Simulation summary

[DFT (LDA)] hexagonal TaSi2: density of states within about 0.2 eV of the Fermi level = 0.365 states/eV per atom
[DFT-PBE] Ni2Ga3 [P-3m1], (0001) surface, 14.8 Å film: density of states within about 0.2 eV of the Fermi level = 0.291 states/eV per atom
[DFT-PBEsol] AuCuSn2 intermetallic, (010) slab, approximately 11 Å in thickness, {0001}-oriented in the parent hexagonal frame, indium in place of the outermost tin (remark: doubtful): density of states within about 0.2 eV of the Fermi level = 0.543 states/eV per atom
[DFT-PBE] TiMoC [P3m1]: density of states within about 0.2 eV of the Fermi level = 0.623 states/eV per atom, mean Fermi velocity = 2.090 10⁵ m/s
[DFT-PBEsol] Nb2CN(11-20) surface [P3m1, no. 156], 6.5 Å thick: density of states within about 0.2 eV of the Fermi level = 0.545 states/eV per atom
[DFT (LDA)] tin copper sulfide (SnCuS2) [P4mm, no. 99] (remark: doubtful: the k-mesh, or the interpolation on it, may be too coarse): density of states within about 0.2 eV of the Fermi level = 0.387 states/eV per atom
[DFT (LDA)] NbW intermetallic [Cmmm, no. 65], (010) facet, 6.7 Å thick: density of states within about 0.2 eV of the Fermi level = 0.986 states/eV per atom
[DFT-PBEsol] beryllium cobalt silicide (BeCo2Si) [Fm-3m, no. 225], (110) facet, 5.6 Å thick: density of states within about 0.2 eV of the Fermi level = 0.705 states/eV per atom
[DFT-PBEsol] D022 TaAl3(100) surface, 7.7 Å thick: density of states within about 0.2 eV of the Fermi level = 0.514 states/eV per atom
[optB88-vdW] L12 TiPt3(111) surface [Pm-3m, no. 221], 13.5 Å thick: density of states within about 0.2 eV of the Fermi level = 0.409 states/eV per atom
[DFT-PBEsol] damiaoite (PtIn2), (111) facet, 11.2 Å thick: density of states within about 0.2 eV of the Fermi level = 0.482 states/eV per atom
[DFT-PBEsol] body-centered cubic W(111) surface, 7.3 Å thick: density of states within about 0.2 eV of the Fermi level = 0.918 states/eV per atom